Simulation summary

Hf2S3Se (space group Pm) by HSE06+D3(BJ) → calculated widest DOS gap near the Fermi level EF 1.575 eV, calculated occupied-unoccupied gap 1.575 eV